Simulation summary

r2SCAN+SOC predicts that the (111) surface of α′-Ag3In (Pm-3m) (9.8 Å film) has a WF of 4.4 eV.

GGA-PBE predicts that the (100) surface of Fe2CoNi3 (C2) (6.1 Å film) has a net magnetic moment μ of 1.6 μB/atom.

rev-vdW-DF2 predicts that a two-dimensional (2D) nanosheet of orthorhombic GeS (N = 3 layers) has a mean nearest-neighbor separation of 2.445 Å, a height difference Δz between the highest and lowest atoms of 13.18 Å and an average interlayer spacing of 5.276 Å.

GGA-PBE gives a neutral Ca vacancy in CaBe2Ge2 (P4/nmm) (30-atom cell) an electronic density of states near the Fermi level (within about 0.4 eV) of 0.201 states/eV per atom.